Computed values

formula  symmetry  experimental value  method  bulk modulus K [GPa]
cubic SiF4  I-43m  -  r2SCAN+rVV10  12
orthorhombic ScNbP  Pnma  -  DFT-r2SCAN  148
HfRh2Sn2  Pmmn  -  DFT-r2SCAN  142
orthorhombic TlTaS3  Pnma  -  r2SCAN+rVV10  40
1T-Li2MnO2  -  -  r2SCAN+U  115
tetragonal YPt3P  P4mm  -  DFT-r2SCAN  184
monoclinic Bi7Ta3O18  C2/m  -  DFT-r2SCAN  85
2H-CdI2  P-3m1  bulk modulus = 18.04 GPa (CdI2 type, 298 K, isothermal, Hill average of single-crystal elastic constants, Brillouin scattering)  r2SCAN+rVV10  19
orthorhombic Cu2GeTe3  Imm2  -  DFT-r2SCAN  55
Y5S7  C2/m  -  DFT-r2SCAN  82
orthorhombic Rb2Sn3O7  Pnma  -  r2SCAN+rVV10  99
orthorhombic IrB2  Pmmn  -  DFT-PBEsol  296
rhombohedral Mg2Ni3Si  R-3m  -  r2SCAN+rVV10  143
tetragonal Ta2Ru3Cd  P4/mmm  -  DFT-r2SCAN  207
KCuPdSe5  P21/m  -  DFT-r2SCAN  27
hexagonal Sc2SbTe  P63/mmc  -  r2SCAN+rVV10  72
IrGe4  P3121  -  DFT-r2SCAN  123
orthorhombic Cs2AgTaS4  Fddd  -  r2SCAN+rVV10  19
orthorhombic V3GeC  Cmcm  -  r2SCAN+rVV10  217
Ba3CaIr2O9  P-3m1  -  DFT-r2SCAN  142
monoclinic CaLaFeCrO6  Pc  -  DFT-r2SCAN  184
orthorhombic Hg2ZnS3  Cmc21  -  r2SCAN+rVV10  68
triclinic Li4TeO5  P-1  -  DFT-r2SCAN  83
orthorhombic TiCuAl  Amm2  -  DFT-r2SCAN  133